crystal	symmetry	case	method	remark	principal ³¹P hyperfine value (smallest in size) [MHz]	principal ³¹P hyperfine value (middle in size) [MHz]	principal ³¹P hyperfine value (largest in size) [MHz]
zinc-blende InP	F-43m	vacancy of In next to a vacancy of P, charge -1, spin 1/2, about C3v symmetry, nucleus: P with 4 In at 2.56 Å, 6.33 Å from the atom with the most spin, mean of 3 alike	HSE06	this charge is never the stable one; the isotropic part lacks core polarization	15.1	15.2	21.9